Calculated properties

Q: What does r2SCAN+rVV10 give for the reaction Si-H + H2O → Si-OH + H2 of one molecule with one Si-H bond in hydrogenated amorphous silicon nitride (SiN:H) with 20% H (modelled as Si44N62H26) (at one 1.48 Å bond picked as typical, with the attacked Si bonded to H at 1.48, N at 1.74, N at 1.75 and N at 1.78 Å, and the leaving H to 1 Si, with the molecule beside it, before it reacts) (remark: the glass is a bond-switching model)?
A: The Bader charge on the attacked Si atom is 2.97 e, the Bader charge of the leaving hydrogen is -0.67 e, the net Bader charge on the reacting molecule's O is -1.27 e and the atoms-in-molecules (AIM) net charge of the transferred hydrogen is 0.64 e.

Task: estimate the r2SCAN+rVV10 result for the reaction Si-C + HF → Si-F + H-C of one molecule with one Si-C bond in SiOCN glass (H atomic fraction 11%, model stoichiometry Si40O40N18C10H14) (at one 1.86 Å bond picked as typical, with the attacked Si bonded to 2 O, 1 N and 1 C, and the leaving C to 2 H and 2 Si at angles of 109°, 110° and 112° to the bond, in the product) (remark: the glass is a bond-switching model).
Answer: Bader charge on the attacked Si atom 3.22 e, Bader charge of the leaving carbon -0.73 e, net Bader charge on the reacting molecule's F -0.87 e and atoms-in-molecules (AIM) net charge of the transferred hydrogen 0.09 e

Q: What does r2SCAN+rVV10 give for the reaction Si-C + NH3 → Si-NH2 + H-C of one molecule with one Si-C bond in amorphous hydrogenated silicon carbonitride (a-SiCN:H) containing 39 at.% hydrogen (Si36N22C28H54 model) (in the cleavage product of one 1.92 Å bond selected for a low-lying TS, attacked Si originally coordinated to 2 N and 2 C, departing C to 1 H and 3 Si at 93°, 102° and 146° relative to that bond) (remark: the glass is a bond-switching model)?
A: The Bader charge on the attacked Si atom is 2.98 e, the Bader charge of the leaving carbon is -1.49 e, the net Bader charge on the reacting molecule's N is -1.59 e and the atoms-in-molecules (AIM) net charge of the transferred hydrogen is 0.04 e.

Task: estimate the r2SCAN+rVV10 result for the reaction Si-O + H2O → Si-OH + H-O of one molecule with one Si-O bond in SiO2 (amorphous, Si:OH = 6:1, model formula Si36O75H6) (in the product structure for one 1.64 Å bond of the attacked SiO4 unit, selected for low transition-state energy, the leaving O bridging 2 Si at an angle of 120°) (remark: the glass is a bond-switching model).
Answer: Bader charge on the attacked Si atom 3.27 e, Bader charge of the leaving oxygen -1.51 e, net Bader charge on the reacting molecule's O -1.48 e and atoms-in-molecules (AIM) net charge of the transferred hydrogen 0.69 e

Q: What does r2SCAN+rVV10 give for the reaction Si-O + HF → Si-F + H-O of one molecule with one Si-O bond in normal-density amorphous SiO2 generated by bond switching (at one typical 1.63 Å bond of the attacked SiO4 unit, leaving O shared by 2 Si with a bond angle of 130°, product-state values) (remark: the glass is a bond-switching model)?
A: The Bader charge on the attacked Si atom is 3.28 e, the Bader charge of the leaving oxygen is -1.49 e, the net Bader charge on the reacting molecule's F is -0.85 e and the atoms-in-molecules (AIM) net charge of the transferred hydrogen is 0.67 e.

Task: estimate the r2SCAN+rVV10 result for the reaction Si-F + H2 → Si-H + HF of one molecule with one Si-F bond in 7 at.% F-doped silica glass (SiOF) modeled as Si36F8O68 (at one 1.59 Å bond picked as typical, with the attacked Si bonded to 1 F and 3 O, and the leaving F to 1 Si, at the transition state) (remark: the glass is a bond-switching model).
Answer: Bader charge on the attacked Si atom 3.21 e, Bader charge of the leaving fluorine -0.77 e, net Bader charge on the reacting molecule's attacking H -0.48 e and atoms-in-molecules (AIM) net charge of the transferred hydrogen 0.46 e

Q: What does r2SCAN+rVV10 give for the reaction Si-N + HF → Si-F + H-N of one molecule with one Si-N bond in SiBCN glass (H atomic fraction 8%, model stoichiometry Si28B24N54C8H10) (at one 1.86 Å bond picked for a low transition state, with the attacked Si bonded to 3 N and 1 C, and the leaving N to 3 Si at angles of 107° and 119° to the bond, before the molecule comes) (remark: the glass is a bond-switching model)?
A: The Bader charge on the attacked Si atom is 2.89 e and the Bader charge of the leaving nitrogen is -2.25 e.

Q: What does r2SCAN+rVV10 give for the reaction Si-O + H2O → Si-OH + H-O of one molecule with one Si-O bond in glassy Zn2SiO4 (at one 1.66 Å bond picked as typical, with the attacked Si bonded to 4 O, and the leaving O to 2 Si and 1 Zn at angles of 120° and 121° to the bond, in the product) (remark: a learned potential made the glass; other bonds change too)?
A: The Bader charge on the attacked Si atom is 3.23 e, the Bader charge of the leaving oxygen is -1.46 e, the net Bader charge on the reacting molecule's O is -1.49 e and the atoms-in-molecules (AIM) net charge of the transferred hydrogen is 0.66 e.

Task: estimate the r2SCAN+rVV10 result for the reaction Si-O + H2 → Si-H + H-O of one molecule with one Si-O bond in hydrogen-free silicon oxycarbide glass with 9 atomic percent carbon (simulated as Si42C10O64) (at one typical 1.63 Å bond of the attacked SiO4 unit, leaving O shared by 2 Si with a bond angle of 134°, product-state values) (remark: the glass is a bond-switching model).
Answer: Bader charge on the attacked Si atom 3.12 e, Bader charge of the leaving oxygen -1.52 e, net Bader charge on the reacting molecule's attacking H -0.66 e and atoms-in-molecules (AIM) net charge of the transferred hydrogen 0.69 e

Q: What does r2SCAN+rVV10 give for the reaction Si-O + H2 → Si-H + H-O of one molecule with one Si-O bond in borophosphosilicate glass with three B and two P to 14 Si (modelled as Si28B6P4O75) (at one 1.62 Å bond picked for a low product, with the attacked Si bonded to 4 O, and the leaving O to 1 B and 1 Si at an angle of 121° to the bond, with the molecule beside it, before it reacts) (remark: the glass is a bond-switching model; other bonds change too)?
A: The Bader charge on the attacked Si atom is 3.27 e, the Bader charge of the leaving oxygen is -1.61 e, the net Bader charge on the reacting molecule's attacking H is -0.03 e and the atoms-in-molecules (AIM) net charge of the transferred hydrogen is 0.04 e.

Q: What does r2SCAN+rVV10 give for the reaction Si-H + H2O → Si-OH + H2 of one molecule with one Si-H bond in hydrogenated amorphous silicon, with 10% H (modelled as H12Si108) (at one 1.49 Å bond picked as typical, with the attacked Si bonded to H at 1.49, H at 1.49, Si at 2.30 and Si at 2.30 Å, and the leaving H to 1 Si, before the molecule comes) (remark: a learned potential made the glass)?
A: The Bader charge on the attacked Si atom is 1.36 e and the Bader charge of the leaving hydrogen is -0.63 e.

Task: estimate the r2SCAN+rVV10 result for the reaction Si-O + H2O → Si-OH + H-O of one molecule with one Si-O bond in organosilicate glass (SiCOH) with CH3/Si = 1/3 (Si30C10O55H30 model) (state: reactant complex, site: one bond picked for low E_TS, r = 1.64 Å, attacked Si coordination: 3 O + 1 C, leaving O coordination: 2 Si at 124° to the bond) (remark: the glass is a bond-switching model).
Answer: Bader charge on the attacked Si atom 3.14 e, Bader charge of the leaving oxygen -1.63 e, net Bader charge on the reacting molecule's O -1.27 e and atoms-in-molecules (AIM) net charge of the transferred hydrogen 0.63 e

Q: What does r2SCAN+rVV10 give for the reaction Si-CH3 + H2 → Si-H + CH4 of one molecule with one Si-CH3 bond in organosilicate glass (SiCOH) with two methyl groups to three Si (modelled as Si27C18O45H54) (at one 1.84 Å bond picked as typical, with the attacked Si bonded to 3 O and 1 C, and the leaving C to 3 H and 1 Si at angles of 110°, 110° and 111° to the bond, at the transition state) (remark: the glass is a bond-switching model; other bonds change too)?
A: The Bader charge on the attacked Si atom is 3.18 e, the Bader charge of the leaving carbon is -0.57 e, the net Bader charge on the reacting molecule's attacking H is -0.51 e and the atoms-in-molecules (AIM) net charge of the transferred hydrogen is 0.11 e.

Task: estimate the r2SCAN+rVV10 result for the reaction Si-C + HCl → Si-Cl + H-C of one molecule with one Si-C bond in bridged organosilica glass (SiCOH) with 25% CH2 and 75% O bridges (simulated as Si32C16O48H32) (TS geometry, one site chosen for a low TS energy (before reaction: bond length 1.87 Å, Si under attack bound to 2 O and 2 C, departing C bound to 2 H and 2 Si at 108°, 108° and 120° from the bond)) (remark: the glass is a bond-switching model).
Answer: Bader charge on the attacked Si atom 2.97 e, Bader charge of the leaving carbon -0.82 e, net Bader charge on the reacting molecule's Cl -0.76 e and atoms-in-molecules (AIM) net charge of the transferred hydrogen -0.05 e

Task: estimate the r2SCAN+rVV10 result for the reaction Si-O + H2O → Si-OH + H-O of one molecule with one Si-O bond in amorphous HfSiO4 (at one 1.59 Å bond picked for a low transition state, with the attacked Si bonded to 4 O, and the leaving O to 1 Si and 1 Hf at an angle of 117° to the bond, at the transition state) (remark: a learned potential made the glass; other bonds change too; the attacked bond doesn't fully break).
Answer: Bader charge on the attacked Si atom 3.24 e, Bader charge of the leaving oxygen -1.44 e, net Bader charge on the reacting molecule's O -1.31 e and atoms-in-molecules (AIM) net charge of the transferred hydrogen 0.70 e

Task: estimate the r2SCAN+rVV10 result for the reaction Si-N + H2O → Si-OH + H-N of one molecule with one Si-N bond in amorphous silicon nitride with excess silicon and 13 at.% incorporated H (SiN:H, simulated as Si52N56H16) (at one 1.75 Å bond picked for a low transition state, with the attacked Si bonded to 3 N and 1 Si, and the leaving N to 1 H and 2 Si at angles of 109° and 123° to the bond, before the molecule comes) (remark: the glass is a bond-switching model).
Answer: Bader charge on the attacked Si atom 2.72 e and Bader charge of the leaving nitrogen -1.97 e

Q: What does r2SCAN+rVV10 give for the reaction Si-N + NH3 → Si-NH2 + H-N of one molecule with one Si-N bond in glassy Si2N2O (at one 1.79 Å bond picked for a low transition state, with the attacked Si bonded to 4 N, and the leaving N to 3 Si at angles of 93° and 156° to the bond, before the molecule comes) (remark: a learned potential made the glass)?
A: The Bader charge on the attacked Si atom is 3.08 e and the Bader charge of the leaving nitrogen is -2.30 e.

Q: What does r2SCAN+rVV10 give for the reaction Si-O + NH3 → Si-NH2 + H-O of one molecule with one Si-O bond in amorphous Al2SiO5 (at one 1.6 Å bond picked for a low product, with the attacked Si bonded to 4 O, and the leaving O to 1 Si and 1 Al at an angle of 156° to the bond, at the transition state) (remark: a learned potential made the glass; other bonds change too; the highest of 3 saddles; a higher saddle may lie on the way)?
A: The Bader charge on the attacked Si atom is 3.22 e, the Bader charge of the leaving oxygen is -1.65 e, the net Bader charge on the reacting molecule's N is -1.54 e and the atoms-in-molecules (AIM) net charge of the transferred hydrogen is 0.53 e.

Task: estimate the r2SCAN+rVV10 result for the reaction Si-C + NH3 → Si-NH2 + H-C of one molecule with one Si-C bond in a-SiC:H (42 at.% H, Si40C44H60) (at one 1.91 Å bond picked as typical, with the attacked Si bonded to 4 C, and the leaving C to 1 H and 3 Si at angles of 107°, 111° and 115° to the bond, in the product) (remark: the glass is a bond-switching model; other bonds change too).
Answer: Bader charge on the attacked Si atom 2.74 e, Bader charge of the leaving carbon -1.39 e, net Bader charge on the reacting molecule's N -1.66 e and atoms-in-molecules (AIM) net charge of the transferred hydrogen -0.06 e

Task: estimate the r2SCAN+rVV10 result for the reaction Si-N + H2O → Si-OH + H-N of one molecule with one Si-N bond in amorphous hydrogenated silicon carbonitride (a-SiCN:H) containing 21 at.% hydrogen (Si46N32C26H28 model) (at one 1.79 Å bond picked as typical, with the attacked Si bonded to 3 N and 1 C, and the leaving N to 3 Si at angles of 116° and 120° to the bond, at the transition state) (remark: the glass is a bond-switching model; the attacked bond doesn't fully break; a higher saddle may lie on the way).
Answer: Bader charge on the attacked Si atom 2.99 e, Bader charge of the leaving nitrogen -2.16 e, net Bader charge on the reacting molecule's O -1.41 e and atoms-in-molecules (AIM) net charge of the transferred hydrogen 0.56 e

Task: estimate the r2SCAN+rVV10 result for the reaction Si-O + NH3 → Si-NH2 + H-O of one molecule with one Si-O bond in amorphous Si4O5N2 (at one 1.62 Å bond picked as typical, with the attacked Si bonded to 3 O and 1 N, and the leaving O to 2 Si at an angle of 124° to the bond, before the molecule comes) (remark: a learned potential made the glass).
Answer: Bader charge on the attacked Si atom 3.23 e and Bader charge of the leaving oxygen -1.63 e

Q: What does r2SCAN+rVV10 give for the reaction Si-O + H2O → Si-OH + H-O of one molecule with one Si-O bond in glassy SiO_x at x = 1.75 (Si40O70 structural model) (at the TS for cleavage of one typical Si–O bond (length 1.63 Å, Si–O–Si angle 139°, Si center bound to 4 O, departing O to 2 Si)) (remark: the glass is a bond-switching model; the highest of 2 saddles; a higher saddle may lie on the way)?
A: The Bader charge on the attacked Si atom is 3.23 e, the Bader charge of the leaving oxygen is -1.50 e, the net Bader charge on the reacting molecule's O is -1.45 e and the atoms-in-molecules (AIM) net charge of the transferred hydrogen is 0.68 e.

Task: estimate the r2SCAN+rVV10 result for the reaction Si-O + HF → Si-F + H-O of one molecule with one Si-O bond in BSG dielectric containing four boron atoms per 15 silicon atoms (represented by Si30B8O72) (state: pre-reaction complex, site: one bond selected for low TS energy, length: 1.62 Å, attacked Si neighbours: 4 O, leaving O neighbours: 2 Si, bond angle at leaving O: 130°) (remark: the glass is a bond-switching model).
Answer: Bader charge on the attacked Si atom 3.26 e, Bader charge of the leaving oxygen -1.64 e, net Bader charge on the reacting molecule's F -0.80 e and atoms-in-molecules (AIM) net charge of the transferred hydrogen 0.75 e